Simulation summary

| Formula | Symmetry | System | Theory | Remark | Result |
|---|---|---|---|---|---|
| RbLiZnSe2 | I-4m2 | - | PBEsol | - | mean atomic volume 23.6 Å³/atom |
| KTaF6 | No. 225 | - | N12-SX | - | computed smallest valence-to-conduction band gap at the same k-point 8.914 eV |
| YTaN2 | R-3m | - | BLYP | - | density of states within about 0.2 eV of the Fermi energy 0.364 states/eV per atom; mean carrier speed at the Fermi energy 5.734 10⁵ m/s |
| Ru2Ga3 | No. 139 | under uniaxial strain of +1.5% in the [100] direction | r²SCAN | - | density of states within about 0.2 eV of the Fermi energy 0.345 states/eV per atom; strain energy E_s 2.214 meV/atom; uniaxial normal stress (compression negative) 3.384 GPa |
| Ag3VTe4 | No. 215 | (110) biaxial strain, ε = -1% | HSE06 | - | computed smallest valence-to-conduction band gap at the same k-point 1.457 eV; strain energy E_s 0.639 meV/atom; average in-plane stress (tensile positive) -0.295 GPa |
| TiTaN2 | No. 59 | - | LDA | doubtful: it includes the strain energy of another functional's geometry | formation energy -1.78 eV atom⁻¹ |
| chalcopyrite ZnGeN2 | - | - | WC | - | average electron effective mass 0.17 m_0 |
| TiCoGe2Si2 | No. 160 | - | SevenNet-l3i5 (machine-learned potential) | - | shear modulus (VRH average) 30.87 GPa; VRH Young's modulus 84.39 GPa; C11 135.4 GPa; C12 99.54 GPa; C13 81.60 GPa; C33 154.3 GPa |
| YAu2Al | Fm-3m | on the lattice of YAu2In | LDA | - | density of states within about 0.2 eV of the Fermi energy 0.431 states/eV per atom; mean carrier speed at the Fermi energy 7.892 10⁵ m/s |
| Pb3CGe2 | No. 119 | - | HSE12s | - | C33 80.22 GPa; C44 35.73 GPa; ν_VRH 0.279; speed of sound (longitudinal, polycrystalline) 3.378 km s⁻¹; isotropic aggregate V_S 1.869 km s⁻¹; Θ_D (elastic) 207.3 K |
| HfTaPdSb3 | No. 24 | - | r2SCAN+SOC | - | formation energy -0.32 eV atom⁻¹ |
| HfWS2Te2 | P-6m2 | - | rVV10 | - | formation energy -0.73 eV atom⁻¹ |
| Cs2PbBrI3 | Immm | +1.6% biaxial strain in the (001) plane, other dimensions held | PBEsol | - | mean high-frequency relative permittivity 4.145; orientationally averaged refractive index in the long-wavelength limit 2.036 |
| VMn3 | No. 221 | - | EV93 | - | density of states within about 0.2 eV of the Fermi energy 1.502 states/eV per atom; mean carrier speed at the Fermi energy 3.480 10⁵ m/s |
| Cs2SnCl2I2 | I4/mmm | - | WC | - | average electron effective mass 0.28 m_0 |
| Zn3CdC4N8 | R-3m | - | AM05 | - | average electron effective mass 0.67 m_0 |